Simulation summary

| Formula | Symmetry | Case | Method | Remark | Copper-63 isotropic hyperfine parameter [MHz] |
|---|---|---|---|---|---|
| monoclinic HfO2 | P21/c | La substituting for Hf complexed with an interstitial Cu atom (La_Hf–Cu_i), charge -1, spin 1/2, about C1 symmetry, nucleus: Cu with 3 O at 1.94 to 2.23 Å and 4 Hf at 2.59 to 2.77 Å, part of the defect and with the most spin | HSE06 | transition-metal guests' couplings missed their lab check; this charge is never the stable one; much of the isotropic part may be the PAW potential's error; the orbital term is left out, and may be large | 1845 |
| hexagonal La2O3 | P-3m1 | Cu on La's site, charge -1, spin 1/2, about Cs symmetry, nucleus: Cu with 4 O at 1.93 to 2.12 Å and 2 La at 3.20 Å, part of the defect and with the most spin | PBEsol on HSE06 geometries | transition-metal guests' couplings missed their lab check; much of the isotropic part may be the PAW potential's error; the orbital term is left out, and may be large | -176 |